Relaxed structures from a DFT study of a Si dangling bond (backed by two N and one O) near the interface of Si2N2O on Si(001)

They can include metastable forms and reference structures, such as a clean host or a free molecule. Learned potentials proposed many of the starting structures, and made any amorphous part.

A reaction's end (FH8N50O25Si161, net moment 1 μB), relaxed in r2SCAN:
245
Lattice="11.5491 0 0 0 11.5491 0 -0.0578 0.2343 28.0609" pbc="T T T"
O 7.367 7.46 0.097
N 11.295 0.254 0.157
N 3.486 3.347 0.355
Si 9.481 3.907 0.701
Si 6.511 11.473 0.668
Si 1.354 0.354 0.872
Si 5.089 3.703 0.915
Si 5.908 7.601 0.87
Si 1.374 7.783 0.895
Si 9.673 0.101 0.974
Si 10.482 7.809 0.975
Si 2.055 4.032 1.131
Si 1.889 9.826 2.02
Si 5.797 1.807 2.091
Si 9.627 5.868 2.061
Si 5.951 9.63 2.086
Si 9.504 2.064 2.238
Si 5.594 5.695 2.196
Si 9.75 9.674 2.234
Si 1.656 2.095 2.402
Si 1.923 5.992 2.351
Si 7.654 5.808 3.441
Si 3.888 9.759 3.363
Si 3.793 1.921 3.472
Si 7.607 1.99 3.579
Si 11.473 5.783 3.583
Si 7.779 9.615 3.554
Si 0.086 9.755 3.6
Si 11.342 2.047 3.728
Si 3.823 5.932 3.682
Si 3.822 0.048 4.87
Si 3.825 3.884 4.857
Si 7.668 3.934 4.889
Si 7.679 7.704 4.901
Si 11.528 7.773 4.902
Si 3.858 7.901 4.903
Si 7.69 11.58 4.895
Si 11.503 0.081 4.997
Si 11.469 3.953 5.033
Si 5.75 0.064 6.241
Si 5.736 3.942 6.236
Si 1.919 0.075 6.279
Si 1.92 3.898 6.257
Si 9.538 3.938 6.326
Si 1.918 7.789 6.259
Si 5.763 7.806 6.285
Si 9.6 7.753 6.285
Si 9.571 11.598 6.32
Si 1.918 2 7.637
Si 5.757 2.013 7.594
Si 1.933 5.83 7.598
Si 5.729 5.846 7.623
Si 1.893 9.703 7.642
Si 5.757 9.728 7.649
Si 9.578 1.997 7.653
Si 9.582 5.844 7.676
Si 9.572 9.68 7.671
Si 3.844 2.027 8.979
Si 7.653 2.011 8.999
Si 11.526 2.003 8.983
Si 0.006 5.805 8.969
Si 3.817 5.822 9
Si 7.645 5.839 9.013
Si 3.825 9.719 9.006
Si 7.653 9.726 9.04
Si 11.525 9.695 9.007
Si 0.002 7.727 10.308
Si 3.822 7.759 10.318
Si 7.641 7.77 10.344
Si -0.019 0.098 10.35
Si 3.835 0.131 10.351
Si 7.657 0.124 10.393
Si -0.008 3.903 10.384
Si 3.815 3.909 10.402
Si 7.659 3.907 10.398
Si 9.61 7.734 11.622
Si 9.612 0.112 11.712
Si 1.912 0.17 11.709
Si 9.609 3.898 11.748
Si 5.718 7.73 11.694
Si 1.915 7.765 11.681
Si 5.726 0.133 11.758
Si 1.892 3.903 11.801
Si 5.732 3.886 11.778
Si 1.905 9.749 12.94
Si 9.623 9.662 12.932
Si 9.573 5.865 13.044
Si 5.695 9.681 12.971
Si 5.748 5.821 13.102
Si 1.922 5.877 13.101
Si 1.889 2.002 13.248
Si 5.721 2.016 13.242
Si 9.655 1.987 13.163
Si 7.667 9.546 14.19
Si 3.774 9.707 14.323
Si -0.002 9.835 14.264
Si 11.491 5.998 14.373
Si 7.734 1.942 14.515
Si 3.853 5.809 14.495
Si 7.677 5.78 14.458
Si 3.79 1.994 14.694
Si 11.516 2.046 14.676
Si -0.02 8.005 15.648
Si 7.659 11.37 15.58
Si 3.78 7.814 15.705
Si 7.601 7.754 15.719
Si 0.002 4.197 15.832
Si 7.824 3.89 15.892
Si 3.8 11.451 15.895
Si 11.435 11.502 15.927
Si 3.813 4.012 16.071
Si 9.561 8.224 16.892
Si 5.847 10.7 16.887
Si 5.653 8.185 17.048
Si 1.855 7.88 17.061
Si 5.901 3.672 17.216
Si 1.827 11.12 17.237
Si 9.364 11.122 17.155
Si 9.742 4.418 17.309
Si 1.804 4.659 17.302
O 9.276 1.013 17.984
N 1.691 6.317 18.008
N 1.901 9.46 17.961
N 9.104 9.59 18.041
N 6.089 2.199 18.256
H 10.082 3.35 18.274
Si 9.771 6.581 18.445
O 5.323 7.275 18.418
O 1.501 3.524 18.468
N 1.938 0.677 18.581
N 6.313 4.699 18.612
Si 6.162 0.501 18.72
N 8.257 7.147 19.07
Si 1.737 2.224 19.394
Si 5.507 5.984 19.406
Si 8.85 1.464 19.473
Si 6.646 3.271 19.499
Si 8.299 8.842 19.462
N 11.022 7.049 19.627
N 4.861 11.221 19.601
Si 3.319 0.354 19.694
Si 1.118 6.566 19.66
Si 1.646 9.469 19.663
N 7.504 0.478 19.869
N 3.379 2.064 19.942
H 7.919 6.667 19.9
O 6.819 9.387 19.915
N 8.241 3.018 19.964
N 4.108 5.148 19.975
O 0.067 9.661 20.01
N 2.104 7.925 20.318
O 10.141 1.181 20.412
Si 4.12 3.424 20.645
N 2.507 10.643 20.584
Si 10.846 8.402 20.706
Si 5.522 10.017 20.737
O 5.71 3.133 20.836
N 1.339 5.331 20.769
O 6.271 6.473 20.82
N 0.819 2.514 20.906
N 9.222 8.758 20.932
Si 3 5.485 21.222
N 4.731 8.593 21.411
Si 10.855 2.101 21.546
Si 7.512 0.335 21.591
Si 8.437 3.252 21.686
O 10.049 3.526 21.746
Si 1.342 3.92 21.769
Si 3.081 8.138 21.775
N 3.057 3.892 21.855
N 6.042 11.129 21.985
H 7.681 4.411 22.141
Si 5.902 7.449 22.094
O -0.017 8.221 22.176
Si 2.415 10.803 22.256
N 8.722 10.95 22.312
N 8.085 1.747 22.485
N 3.056 6.594 22.5
Si 8.671 9.272 22.464
O 3.622 0.196 22.67
N 7.155 8.474 22.736
O 1.068 11.442 22.826
N 2.603 9.277 22.956
Si 5.135 0.32 23.206
N 10.782 1.506 23.178
Si 9.21 0.658 23.41
N 5.19 2.029 23.374
H 6.076 2.514 23.433
N 0.821 4.283 23.435
N 5.375 6.394 23.457
H 6.762 8.836 23.607
Si 11.114 8.072 23.734
O 7.942 6.066 23.846
H 10.491 11.006 23.835
Si 0.823 1.108 23.883
N 2.222 2.123 23.938
N 10.54 6.5 23.918
N 9.707 9.081 23.919
Si 3.773 5.958 23.97
Si 3.894 2.599 24.287
N 3.519 4.301 24.405
Si 11.316 5.103 24.429
Si 1.913 3.67 24.636
Si 6.525 5.972 24.601
Si 2.304 9.264 24.613
Si 9.208 5.948 24.8
N 0.914 8.235 24.825
N 5.368 11.353 24.809
N 8.443 11.557 24.902
N 9.861 4.353 24.993
F 1.984 10.745 25.047
H 5.209 10.402 25.115
O 6.54 4.471 25.213
Si 9.196 10.052 25.273
N 3.178 6.712 25.413
O 0.481 0.893 25.45
O 3.598 9.165 25.647
O 6.437 7.117 25.765
N 0.592 5.583 25.907
Si 1.494 6.986 25.885
N 4.111 2.083 25.963
Si 5.382 0.965 26.071
O 8.087 9.191 26.116
N 6.817 1.958 26.157
O 8.92 6.685 26.221
N 9.719 1.743 26.319
N 1.646 3.303 26.31
O 10.41 10.518 26.265
Si 8.201 0.973 26.364
Si 9.726 3.436 26.425
Si 10.936 0.52 26.534
Si 6.847 3.63 26.593
Si 7.706 7.703 26.597
Si 3.583 7.866 26.64
Si 2.926 2.461 27.13
Si 0.769 4.436 27.248
N 8.344 3.906 27.35
N 2.004 7.699 27.376
O 5.413 11.638 27.454
O 5.755 4.258 27.568
H 10.026 8.185 27.622
N 10.769 3.951 27.677
O 4.722 7.945 27.743
O 2.368 1.048 27.765
N 8.106 0.276 28.002

A reaction's end (FH8N50O25Si161, net moment 1 μB), relaxed in HSE06:
245
Lattice="11.5491 0 0 0 11.5491 0 -0.0578 0.2343 28.0609" pbc="T T T"
O 7.341 7.481 0.09
N 11.302 0.302 0.172
N 3.5 3.323 0.366
Si 9.499 3.924 0.725
Si 6.544 11.516 0.676
Si 5.874 7.655 0.841
Si 1.373 0.315 0.891
Si 5.092 3.703 0.933
Si 1.385 7.73 0.903
Si 9.695 0.133 0.99
Si 10.493 7.799 1.02
Si 2.074 4.006 1.144
Si 1.89 9.787 2.041
Si 5.814 1.824 2.123
Si 9.618 5.872 2.098
Si 5.963 9.662 2.091
Si 5.568 5.73 2.175
Si 9.767 9.69 2.248
Si 9.523 2.082 2.266
Si 1.669 2.07 2.41
Si 1.916 5.961 2.375
Si 7.629 5.825 3.444
Si 3.894 9.764 3.375
Si 3.802 1.917 3.488
Si 7.623 2.004 3.605
Si 11.47 5.771 3.609
Si 7.789 9.626 3.562
Si 0.095 9.744 3.623
Si 11.362 2.044 3.749
Si 3.821 5.93 3.695
Si 3.828 0.046 4.887
Si 3.833 3.882 4.87
Si 7.664 3.953 4.903
Si 7.679 7.713 4.91
Si 11.528 7.764 4.922
Si 3.863 7.902 4.913
Si 7.699 11.586 4.909
Si 11.512 0.075 5.015
Si 11.475 3.946 5.059
Si 1.926 0.074 6.297
Si 5.758 0.064 6.255
Si 1.93 3.897 6.274
Si 5.738 3.941 6.255
Si 9.537 3.94 6.341
Si 1.922 7.789 6.272
Si 5.765 7.807 6.298
Si 9.599 7.75 6.299
Si 9.577 11.597 6.335
Si 5.761 2.011 7.61
Si 1.939 5.831 7.612
Si 5.733 5.847 7.638
Si 1.923 1.999 7.653
Si 9.577 1.997 7.666
Si 9.584 5.843 7.693
Si 1.897 9.701 7.656
Si 5.761 9.727 7.663
Si 9.574 9.677 7.685
Si 3.847 2.025 8.994
Si 7.655 2.007 9.016
Si 11.528 2.003 8.994
Si 0.01 5.803 8.982
Si 3.821 5.821 9.016
Si 7.647 5.835 9.03
Si 3.828 9.718 9.019
Si 11.528 9.692 9.02
Si 7.656 9.722 9.055
Si 0.005 7.724 10.321
Si 3.825 7.758 10.332
Si -0.018 0.095 10.361
Si 3.837 0.128 10.366
Si 7.659 0.119 10.409
Si -0.005 3.9 10.397
Si 3.817 3.906 10.417
Si 7.661 3.903 10.414
Si 7.643 7.766 10.36
Si 9.614 7.728 11.635
Si 9.615 0.106 11.726
Si 1.912 0.165 11.721
Si 5.72 7.729 11.708
Si 1.917 7.759 11.693
Si 5.727 0.129 11.773
Si 1.894 3.898 11.815
Si 5.733 3.882 11.792
Si 9.613 3.893 11.763
Si 9.628 9.655 12.946
Si 1.908 9.743 12.951
Si 5.697 9.678 12.988
Si 5.746 5.819 13.112
Si 1.923 5.872 13.114
Si 9.576 5.86 13.057
Si 9.658 1.98 13.177
Si 1.889 1.995 13.26
Si 5.72 2.01 13.255
Si 7.671 9.545 14.203
Si 3.774 9.696 14.338
Si 0.003 9.825 14.277
Si 11.494 5.992 14.388
Si 7.735 1.94 14.525
Si 3.852 5.8 14.508
Si 7.676 5.78 14.464
Si 3.789 1.982 14.707
Si 11.517 2.036 14.691
Si 7.661 11.367 15.594
Si 3.776 7.802 15.719
Si 7.602 7.753 15.728
Si -0.019 7.998 15.666
Si 0 4.188 15.846
Si 7.818 3.893 15.896
Si 3.798 11.436 15.91
Si 11.442 11.488 15.942
Si 3.809 4 16.081
Si 9.557 8.225 16.909
Si 5.848 10.684 16.895
Si 1.854 7.861 17.084
Si 5.654 8.17 17.055
Si 5.9 3.66 17.227
Si 9.368 11.116 17.165
Si 9.731 4.427 17.309
Si 1.799 4.638 17.323
Si 1.832 11.095 17.262
O 9.296 0.996 18.011
N 1.686 6.298 18.025
N 1.909 9.439 17.983
N 9.106 9.59 18.049
N 6.093 2.186 18.26
H 10.05 3.355 18.272
O 5.329 7.247 18.415
O 1.5 3.487 18.475
Si 9.772 6.586 18.461
N 1.942 0.646 18.61
N 6.315 4.679 18.622
Si 6.159 0.489 18.728
N 8.266 7.16 19.089
Si 1.738 2.196 19.415
Si 5.506 5.964 19.414
Si 8.855 1.449 19.491
Si 6.65 3.251 19.504
Si 8.306 8.853 19.474
N 11.023 7.038 19.645
N 4.863 11.207 19.607
Si 3.32 0.332 19.716
Si 1.118 6.547 19.679
Si 1.662 9.447 19.688
N 7.499 0.477 19.879
H 7.907 6.68 19.907
O 6.824 9.393 19.929
N 3.379 2.042 19.96
N 8.252 3.009 19.964
N 4.115 5.118 19.987
O 0.086 9.647 20.031
N 2.108 7.899 20.337
O 10.125 1.158 20.452
N 2.528 10.617 20.616
Si 4.126 3.402 20.656
Si 10.851 8.396 20.718
O 5.717 3.109 20.84
N 1.349 5.296 20.77
O 6.268 6.47 20.819
Si 5.521 10.013 20.752
N 0.816 2.474 20.928
N 9.234 8.794 20.938
Si 3.004 5.459 21.229
N 4.733 8.59 21.429
Si 7.496 0.337 21.595
Si 10.857 2.055 21.592
Si 8.445 3.255 21.677
O 10.054 3.48 21.785
Si 1.35 3.884 21.779
Si 3.082 8.121 21.8
N 3.067 3.868 21.872
N 6.028 11.14 21.995
H 7.708 4.43 22.121
Si 5.908 7.446 22.095
O -0.034 8.192 22.19
Si 2.433 10.754 22.294
N 8.71 10.975 22.346
N 8.049 1.766 22.488
N 3.072 6.57 22.495
Si 8.683 9.292 22.476
N 7.166 8.478 22.732
O 3.615 11.716 22.732
O 1.093 11.394 22.88
N 2.587 9.232 22.993
Si 5.131 0.329 23.227
N 10.769 1.405 23.212
Si 9.15 0.717 23.403
N 5.155 2.039 23.396
H 6.027 2.546 23.415
N 0.795 4.243 23.414
N 5.389 6.382 23.452
H 6.763 8.841 23.594
Si 11.089 8.071 23.747
Si 0.828 1.069 23.903
O 7.947 6.062 23.86
N 10.527 6.497 23.936
N 9.726 9.128 23.921
N 2.185 2.138 23.971
Si 3.781 5.977 23.974
Si 3.852 2.614 24.306
N 3.478 4.325 24.446
Si 11.308 5.09 24.392
Si 6.528 5.981 24.607
Si 2.12 9.408 24.644
Si 1.869 3.704 24.689
Si 9.205 5.952 24.822
N 5.41 11.362 24.824
N 0.851 8.204 24.865
N 8.533 11.586 24.91
N 9.866 4.367 25.013
H 5.182 10.428 25.137
O 6.55 4.495 25.247
Si 9.183 10.046 25.272
O 0.579 0.639 25.449
N 3.229 6.83 25.364
N 0.735 5.471 25.809
O 6.439 7.137 25.754
O 3.355 9.352 25.764
Si 1.541 6.952 25.852
N 4.12 2.082 25.972
Si 5.417 0.991 26.067
N 6.863 1.973 26.135
O 8.077 9.206 26.118
O 8.913 6.703 26.233
N 9.792 1.774 26.295
N 1.62 3.204 26.348
O 10.383 10.52 26.302
Si 8.257 1.006 26.368
Si 9.755 3.467 26.446
Si 10.977 0.546 26.547
Si 6.873 3.635 26.607
Si 7.694 7.716 26.598
Si 3.53 7.97 26.636
H 0.135 9.904 26.79
F 1.034 9.95 27.123
Si 2.937 2.419 27.157
Si 0.807 4.407 27.253
N 8.369 3.894 27.373
N 2.025 7.535 27.409
O 5.455 11.688 27.463
O 5.785 4.227 27.598
N 10.782 4.023 27.686
O 4.718 8.08 27.694
H 10.022 8.165 27.668
O 2.411 1.007 27.81
N 8.145 0.326 28.004

A reaction's end (FH8N50O25Si161, net moment 1 μB), relaxed in HSE06:
245
Lattice="11.5491 0 0 0 11.5491 0 -0.0578 0.2343 28.0609" pbc="T T T"
O 7.369 7.483 0.095
N 11.3 0.256 0.164
N 3.5 3.352 0.367
H 3.35 9.853 0.539
Si 9.501 3.914 0.718
Si 6.53 11.483 0.676
Si 1.359 0.367 0.867
Si 5.097 3.694 0.945
Si 5.911 7.593 0.874
Si 1.384 7.75 0.898
Si 9.687 0.112 0.974
Si 10.504 7.803 1.011
Si 2.066 4.023 1.137
Si 2.288 9.819 1.624
Si 5.808 1.799 2.12
Si 9.64 5.865 2.093
Si 5.969 9.628 2.099
Si 5.611 5.693 2.216
Si 9.78 9.682 2.239
Si 9.516 2.066 2.253
Si 1.664 2.088 2.414
Si 1.931 5.977 2.372
Si 3.914 9.748 3.397
Si 3.799 1.909 3.487
Si 7.665 5.802 3.466
Si 7.62 1.988 3.599
Si 11.485 5.767 3.607
Si 7.802 9.609 3.561
Si 11.352 2.045 3.744
Si 3.834 5.921 3.698
Si 0.017 9.741 3.704
Si 3.821 0.04 4.889
Si 3.833 3.872 4.871
Si 7.677 3.929 4.912
Si 7.69 7.701 4.915
Si 11.529 7.742 4.943
Si 3.859 7.889 4.923
Si 7.7 11.572 4.906
Si 11.508 0.093 5.038
Si 11.477 3.942 5.059
Si 1.928 0.069 6.308
Si 5.756 0.055 6.253
Si 1.931 3.888 6.276
Si 5.742 3.932 6.253
Si 9.595 7.739 6.317
Si 1.925 7.778 6.285
Si 5.769 7.8 6.299
Si 9.565 11.597 6.349
Si 9.544 3.93 6.35
Si 5.762 2.003 7.61
Si 1.937 5.818 7.618
Si 5.734 5.838 7.637
Si 1.923 1.994 7.66
Si 9.578 1.994 7.681
Si 9.581 5.83 7.706
Si 1.898 9.695 7.662
Si 5.762 9.721 7.663
Si 9.577 9.672 7.691
Si -0.019 1.996 9.002
Si 3.85 2.019 8.997
Si 7.652 2.005 9.022
Si 0.01 5.794 8.988
Si 3.823 5.814 9.016
Si 7.642 5.828 9.036
Si -0.019 9.688 9.025
Si 3.831 9.713 9.021
Si 7.656 9.719 9.057
Si 0.005 7.718 10.323
Si 3.825 7.752 10.331
Si -0.017 0.09 10.367
Si 3.838 0.123 10.367
Si 7.659 0.115 10.411
Si -0.006 3.894 10.403
Si 3.818 3.901 10.418
Si 7.657 3.898 10.421
Si 7.642 7.762 10.36
Si 9.613 7.725 11.635
Si 9.614 0.103 11.728
Si 1.914 0.161 11.723
Si 5.718 7.725 11.708
Si 1.917 7.756 11.693
Si 5.727 0.126 11.775
Si 1.895 3.894 11.816
Si 5.731 3.879 11.797
Si 9.611 3.89 11.766
Si 9.627 9.652 12.945
Si 1.907 9.739 12.951
Si 5.694 9.675 12.986
Si 5.746 5.817 13.114
Si 1.923 5.87 13.113
Si 9.575 5.858 13.057
Si 9.657 1.978 13.178
Si 1.889 1.993 13.261
Si 5.72 2.008 13.257
Si 7.668 9.54 14.199
Si 3.773 9.695 14.337
Si 0.001 9.825 14.275
Si 11.494 5.991 14.386
Si 7.734 1.938 14.526
Si 3.852 5.801 14.506
Si 7.676 5.779 14.465
Si 3.788 1.982 14.706
Si 11.516 2.036 14.689
Si 7.658 11.363 15.587
Si 3.778 7.803 15.718
Si 7.601 7.752 15.727
Si -0.021 7.998 15.662
Si -0.001 4.189 15.844
Si 7.818 3.891 15.896
Si 3.797 11.437 15.906
Si 11.439 11.49 15.938
Si 3.807 4.002 16.077
Si 9.557 8.226 16.904
Si 5.846 10.686 16.89
Si 1.854 7.865 17.077
Si 5.655 8.175 17.055
Si 5.896 3.664 17.221
Si 9.364 11.117 17.158
Si 9.732 4.428 17.309
Si 1.8 4.641 17.319
Si 1.83 11.101 17.257
O 9.278 1.003 17.991
N 1.687 6.302 18.019
N 1.908 9.443 17.974
N 9.109 9.591 18.044
N 6.084 2.191 18.254
H 10.056 3.356 18.272
O 5.332 7.257 18.418
O 1.504 3.494 18.474
Si 9.774 6.588 18.457
N 1.939 0.65 18.605
N 6.309 4.685 18.615
Si 6.156 0.495 18.72
N 8.268 7.16 19.086
Si 1.735 2.202 19.413
Si 5.507 5.971 19.413
Si 8.846 1.457 19.474
Si 6.642 3.257 19.497
Si 8.313 8.853 19.471
N 11.026 7.049 19.635
N 4.863 11.209 19.598
Si 3.321 0.336 19.709
Si 1.117 6.557 19.669
Si 1.662 9.453 19.677
N 7.494 0.482 19.869
H 7.91 6.679 19.904
O 6.831 9.395 19.918
N 3.377 2.044 19.957
N 8.244 3.015 19.953
N 4.11 5.129 19.978
O 0.088 9.653 20.021
N 2.114 7.907 20.326
O 10.124 1.167 20.421
Si 4.119 3.411 20.646
N 2.531 10.617 20.606
Si 10.857 8.403 20.714
Si 5.528 10.013 20.739
O 5.709 3.121 20.833
N 1.338 5.314 20.769
O 6.271 6.465 20.821
N 0.808 2.489 20.921
N 9.24 8.793 20.937
Si 2.998 5.47 21.218
N 4.745 8.587 21.413
Si 7.497 0.336 21.584
Si 10.846 2.059 21.57
Si 8.44 3.26 21.667
O 10.05 3.489 21.765
Si 1.336 3.902 21.772
Si 3.098 8.127 21.778
N 3.051 3.878 21.851
N 6.035 11.129 21.986
H 7.702 4.434 22.112
Si 5.917 7.447 22.096
O -0.013 8.201 22.18
Si 2.425 10.776 22.28
N 8.713 10.978 22.334
N 8.044 1.768 22.473
N 3.078 6.579 22.489
Si 8.693 9.295 22.477
N 7.176 8.476 22.732
O 3.622 11.721 22.71
O 1.075 11.414 22.837
N 2.624 9.25 22.975
Si 5.139 0.313 23.219
N 10.755 1.411 23.18
Si 9.143 0.721 23.395
N 5.178 2.022 23.375
H 6.055 2.52 23.411
N 0.806 4.273 23.429
N 5.387 6.397 23.463
H 6.78 8.829 23.602
Si 11.116 8.088 23.741
Si 0.811 1.081 23.881
N 2.204 2.12 23.935
O 7.949 6.062 23.858
N 10.54 6.514 23.937
N 9.748 9.137 23.91
Si 3.782 5.949 23.96
Si 3.877 2.59 24.282
N 3.511 4.294 24.392
Si 11.312 5.106 24.423
Si 1.904 3.672 24.632
Si 6.534 5.992 24.614
Si 2.317 9.24 24.633
Si 9.212 5.958 24.817
N 0.917 8.228 24.834
N 5.4 11.359 24.823
N 8.523 11.584 24.899
N 9.862 4.364 25.008
H 5.201 10.42 25.14
F 1.993 10.724 25.05
O 6.544 4.506 25.257
Si 9.222 10.058 25.272
O 0.484 0.883 25.448
N 3.181 6.717 25.389
O 3.594 9.154 25.688
O 6.453 7.157 25.754
N 0.61 5.56 25.887
Si 1.5 6.968 25.868
N 4.122 2.091 25.959
Si 5.406 0.988 26.07
N 6.848 1.972 26.148
O 8.113 9.211 26.12
O 8.921 6.701 26.23
N 9.744 1.765 26.346
N 1.66 3.308 26.308
O 10.436 10.526 26.256
Si 8.233 0.989 26.369
Si 9.742 3.455 26.443
Si 10.946 0.526 26.539
Si 6.87 3.639 26.612
Si 7.716 7.727 26.599
Si 3.577 7.837 26.654
Si 2.941 2.481 27.128
Si 0.787 4.438 27.245
N 8.364 3.916 27.373
N 2 7.628 27.378
O 5.441 11.677 27.462
O 5.782 4.226 27.608
N 10.785 3.976 27.69
O 4.725 7.857 27.747
H 10.036 8.165 27.661
O 2.354 1.091 27.763
N 8.126 0.286 28.005
